Crystal & Theory & Field at which the hole ionization coefficient β equals 10⁴ cm⁻¹ [MV/cm] \\
\hline
0.5-µm-thick InP doped at 1×10¹⁶ cm⁻³ & PBE bands matched to HSE06, with golden-rule ionisation and PBE phonon scattering in an energy-diffusion equation & 0.392 \\